Calculations on the hafnium niobium nitride HfNbN2 (P4/mmm) (lattice fixed to that of HfZrN2) with DFT-PBEsol (remark: doubtful) yield an average Fermi velocity of 8.127 10⁵ m/s.
Calculations on Ta2MnFe (P4/mmm) with WC (remark: doubtful) yield an average Fermi velocity of 3.479 10⁵ m/s.
With AM05, we obtain for NaCd3 (Pm-3m) (remark: doubtful) an average Fermi velocity of 11.65 10⁵ m/s.
With DFT-PBE, we obtain for the tantalum vanadium carbide TaVC2 (P-6m2) (remark: doubtful) an average Fermi velocity of 3.512 10⁵ m/s.
With PBE+D3(BJ), we obtain for cadmium(II) selenide (CdSe) (Fm-3m) an average Fermi velocity of 4.266 10⁵ m/s, a G_Hill of 31.05 GPa, a Hill Young's modulus E_H of 81.04 GPa and a ΔE (vs. P3221 phase) of 3.25 meV per atom. As measured, CdSe (P63mc) has a shear modulus of 15 GPa (polycrystal, 298 K) and a Young's modulus of 42 GPa.
Calculations on PbSiCSn (P3m1) (lattice fixed to that of GeSiCSn) with DFT-PBE (remark: doubtful) yield an average Fermi velocity of 4.120 10⁵ m/s.
Calculations on the Re-Co-Ga compound Re2CoGa (Fm-3m) with DFT-PBE (remark: doubtful) yield an average Fermi velocity of 2.342 10⁵ m/s.
Calculations on the Ru-Ir compound Ru3Ir (Pmm2) (under biaxial strain of +4.5% in the (001) plane) with revTPSS (remark: doubtful) yield an average Fermi velocity of 4.835 10⁵ m/s.
Calculations on CoSe (P63/mmc) (-1.2% uniaxial strain along [0001]) with DFT-r2SCAN (remark: doubtful) yield an average Fermi velocity of 2.924 10⁵ m/s.
Calculations on δ-hafnium(III) nitride with LAK (remark: doubtful) yield an average Fermi velocity of 11.04 10⁵ m/s.
With DFT-PBEsol, we obtain for PtCoO2 delafossite (P = 3 GPa) an average Fermi velocity of 6.006 10⁵ m/s, a direction-averaged Drude plasma frequency of 4.593 eV, an unscreened plasma energy in the basal plane of 5.623 eV, a (ρλ)_avg over directions of 19.62 10⁻¹⁶ Ω m² and an in-plane ρ_0 × λ (⊥ c) of 13.10 10⁻¹⁶ Ω m².
Calculations on the Li-Pt-Zn compound Li2PtZn (P4/mmm) with DFT-PBE (remark: doubtful) yield an average Fermi velocity of 5.019 10⁵ m/s.